First-principles data

[LDA (VWN)] VTaCSe2 (P3m1), +1.5% biaxial strain in the (11-20) plane: average DOS within approximately ±0.2 eV of the Fermi level = 0.235 states/eV per atom
[PBEsol] In1 Ni2 Pd1 Sb1 (P3m1): average DOS within approximately ±0.2 eV of the Fermi level = 0.534 states/eV per atom, isotropic shear modulus μ (Hill approximation) = 50.77 GPa, E_Hill = 136.0 GPa, elastic stiffness constant C11 = 216.0 GPa, elastic stiffness constant C12 = 139.0 GPa, elastic stiffness constant C13 = 80.91 GPa
[HSE12s+SOC] Al1 Hf1 Y1 (P4/nmm): average DOS within approximately ±0.2 eV of the Fermi level = 0.713 states/eV per atom
[LDA] Au1 Pt5 (P4/mmm): average DOS within approximately ±0.2 eV of the Fermi level = 1.466 states/eV per atom
[PBEsol] Ag2 Ca1 Mg2 (I4/mmm): average DOS within approximately ±0.2 eV of the Fermi level = 0.494 states/eV per atom
[HSEsol] Al1 Zr3 (Pmmn), cell parameters taken from Zr₃Sn: average DOS within approximately ±0.2 eV of the Fermi level = 0.590 states/eV per atom
[rev-vdW-DF2] Al1 Cu2 Rh1 (P4/mmm): average DOS within approximately ±0.2 eV of the Fermi level = 0.240 states/eV per atom, average band velocity magnitude at E_F = 6.402 10⁵ m/s
[MS-PBEl] Ba1 Bi2 Hf1 (R-3m): average DOS within approximately ±0.2 eV of the Fermi level = 0.242 states/eV per atom, average band velocity magnitude at E_F = 5.865 10⁵ m/s
[WC] Co2 Cu1 Ni3 (P-3m1), cell parameters taken from Ti₃Co₂Cu: average DOS within approximately ±0.2 eV of the Fermi level = 2.126 states/eV per atom, degree of spin polarisation around E_F = -82.63 %, highest spin moment of any atom = 1.993 μ_B
[vdW-DF3-opt1] Re1 Se1 Te1 (Pm): average DOS within approximately ±0.2 eV of the Fermi level = 0.288 states/eV per atom
[LDA] ditungsten nitride (P6₃/mmc), +4.5% equibiaxial strain in (10-10): average DOS within approximately ±0.2 eV of the Fermi level = 0.564 states/eV per atom, energy relative to the unstrained structure = 81.23 meV/atom, mean in-plane stress σ_∥ (positive = tensile) = 23.22 GPa
[HSEsol] Al1 Ta2 Zn1 (Amm2), +1% equibiaxial strain in (001): average DOS within approximately ±0.2 eV of the Fermi level = 0.345 states/eV per atom, average band velocity magnitude at E_F = 4.796 10⁵ m/s, energy relative to the unstrained structure = 3.462 meV/atom, mean in-plane stress σ_∥ (positive = tensile) = 3.436 GPa